Computed values

In$_{2}$GaAl$_{2}$As$_{5}$(11$\bar{2}$0) surface (R3m) (film 6.2 angstroms in thickness) was studied in r2SCAN, where its E$_{surf}$ equals 0.7 J/m².

Ti$_{3}$CN$_{2}$(001) surface (Immm) (film 4.5 angstroms in thickness) was studied in PBEsol, where its E$_{surf}$ equals 3.1 J/m².

Within GW (G0W0@PBE), Ga2PAs (Cm) is found to have a calculated band gap E$_{g}$ of 1.6 eV. In the lab, GaP0.5As0.5 (alloy, F-43m) shows a band gap of 2.05 eV.

NaLiAl$_{2}$S$_{4}$(11$\bar{2}$0) surface (P3m1) (film 9.6 angstroms in thickness) was studied in PBE+D3, where its electron affinity χ equals 3.6 eV.

Within PBE, a neutral As-on-Al antisite (next to 3 As and 1 P) in GaAl2PAs2 (P3m1) (24-atom cell) is found to have a calculated electronic gap between occupied and empty levels of 0.000 eV.

Within HSE06, Al$_{3}$Sb$_{2}$P(100) surface (I$\bar{4}$m2) (film 4.2 angstroms in thickness) is found to have a calculated band gap E$_{g}$ of 1.9 eV.

Within PBEsol, ZrNbCN (P3m1) (remark: without LO-TO splitting) is found to have a maximum zone-center phonon frequency (no LO-TO splitting) of 710 1/cm.

Si$_{3}$Ge$_{3}$N$_{8}$ (Pm) was studied in HSEsol, where its calculated band gap E$_{g}$ equals 4.8 eV.

Within PBE, a neutral O interstitial in IrO2 (P42/mnm) (24-atom cell) is found to have an electronic DOS in a window of about ±0.4 eV centered on the Fermi energy of 0.480 states/eV per atom.

Within LDA, fluorite-type cobalt disilicide(111) surface (film 9.2 angstroms in thickness) is found to have an electronic DOS in a window of about ±0.2 eV centered on the Fermi energy of 0.697 states/eV per atom.

Within PBE, SnGeN$_{2}$(010) surface (Ima2) (film 3.9 angstroms in thickness) is found to have an electron affinity χ of 3.9 eV.

Within optB88-vdW, Li on the Mg site in MgSc$_{4}$CdAl$_{2}$ (R$\bar{3}$m) (1 of 4 replaced) (remark: doubtful: it includes the strain energy of another functional's geometry) is found to have an energy of substitution of 0.1 eV.

A substitutional Pd atom in hexagonal close-packed platinum (1 of 36 replaced) was studied in r2SCAN, where its a-axis length equals 2.738 angstrom, its lattice parameter c equals 4.757 angstrom, its ⟨d$_{NN}$⟩ (dopant site, 12-fold coordination) equals 2.793 angstrom and its per-atom volume change ΔV/V$_{0}$ equals -0.130 %.

Within r2SCAN+rVV10, PdNiInSb (Pmn2$_{1}$) is found to have a calculated band gap E$_{g}$ of 0.0 eV.

In$_{2}$Ga$_{2}$Se$_{3}$Te (Pm) was studied in HSE06@PBE, where its calculated smallest direct gap equals 0.870 eV.

Within r2SCAN+rVV10, C14 HfAl2 (P63/mmc) (remark: doubtful: the average over energy may be far from the value at the Fermi level itself, and can even change the other way) is found to have an electronic DOS in a window of about ±0.4 eV centered on the Fermi energy of 0.317 states/eV per atom.

The (010) surface of Ta2O5 (Cmmm) (13.0 Å film) was studied in LDA, where its ionisation energy equals 5.9 eV.

Within PBE+rVV10L, MgZr$_{2}$O$_{5}$(001) surface (Cmcm) (film 10.4 angstroms in thickness) is found to have a calculated band gap E$_{g}$ of 3.7 eV.

The (10-10) surface of wurtzite InN (P63mc) (9.3 Å film) was studied in optB88-vdW, where its calculated smallest direct gap equals 0.428 eV. In experiments on bulk InN (wurtzite, P63mc), the band gap is 0.69 eV (0 K).

HfZrN(100) surface (Pmn2$_{1}$) (film 8.1 angstroms in thickness) was studied in PBEsol, where its mean nearest-neighbor separation equals 2.148 angstrom, its distance between the top and bottom atomic planes of the slab equals 6.317 angstrom and its shortest interatomic distance equals 2.055 angstrom.

Within RPBE, vanadium(III) oxychloride (VOCl) (Pmmn) is found to have a calculated band gap E$_{g}$ of 0.0 eV. Experimentally, it has a band gap of 2.1 eV.

Within PBE+D3(BJ), VSnSe4 (P2/m) is found to have an a-axis length of 5.684 angstrom, a unit cell dimension b of 3.559 angstrom, a lattice parameter c of 6.646 angstrom, a D$_{calc}$ of 5.999 g/cm3, a mean nearest-neighbor separation of 2.539 angstrom and a conventional unit cell angle β of 91.74 °.

Within PBEsol, FeCoB (Fmmm) is found to have a net magnetization of 1.0 Bohr magnetons per atom.

Within PBE, a neutral Ni vacancy (8-fold site) in CaCu5-type YNi$_{5}$ (36-atom simulation cell) is found to have an electronic DOS in a window of about ±0.4 eV centered on the Fermi energy of 1.148 states/eV per atom, a DOS spin polarization near E$_{F}$ of -31.68 %, a M$_{tot}$ per cell of 8.228 Bohr magnetons and a maximum spin magnetic moment on a single atom of 0.416 Bohr magnetons.

A neutral Hf vacancy in HfTi$_{3}$N$_{4}$ (P4/mmm) (32-atom cell, chemical potentials of the pure elements) was studied in PET-OMat-S (machine-learned potential), where its formation energy E$_{f}$ equals 3.5 eV.

Cu$_{2}$TeSe(11$\bar{2}$0) surface (P$\bar{6}$m2) (film 4.1 angstroms in thickness) was studied in PBE, where its WF equals 5.0 eV.

Within PBEsol, Sc2TaNbO8 (Immm) is found to have an average high-frequency dielectric constant of 5.590 and a static refractive index n(0) averaged over directions of 2.364.

HfPtGe$_{2}$(100) surface (Pmn2$_{1}$) (film 3.8 angstroms in thickness) was studied in PBEsol, where its mean nearest-neighbor separation equals 2.530 angstrom, its distance between the top and bottom atomic planes of the slab equals 2.245 angstrom and its shortest interatomic distance equals 2.464 angstrom.

Within SevenNet-0 (machine-learned potential), InGa3Al2As4N2 (Cm) is found to have a formation enthalpy of -0.2 eV atom⁻¹.

Within PBEsol, NaZnP(100) surface (P4/nmm) (film 12.0 angstroms in thickness) is found to have a mean nearest-neighbor separation of 2.584 angstrom, a distance between the top and bottom atomic planes of the slab of 10.03 angstrom and a shortest interatomic distance of 2.306 angstrom.

Within PBE0@PBE, an ultrathin sheet of Bi$_{2}$OS$_{2}$ is found to have an ionisation energy of 5.7 eV.

Within rev-vdW-DF2, TiNbP$_{2}$(100) surface (Imm2) (film 6.6 angstroms in thickness) is found to have a calculated band gap E$_{g}$ of 0.0 eV.